Simulation summary

crystal	case	method	remark	quadrupole coupling C_Q of ¹⁷O [MHz]	field-gradient asymmetry η
amorphous InGaZnO4	O atom (bonded to 1 In, 1 Ga and 2 Zn; to 1 Ga and 3 Zn without the defect; 2.18 Å from the defect) at an O vacancy (charge +2; the missing O was bonded to 2 In, 1 Ga and 1 Zn; nearest metals In at 2.3 Å, In at 2.3 Å, Zn at 2.5 Å, Ga at 2.9 Å and Ga at 3.2 Å)	r2SCAN meta-GGA	such values missed their lab check; a learned potential made the glass	2.69	0.39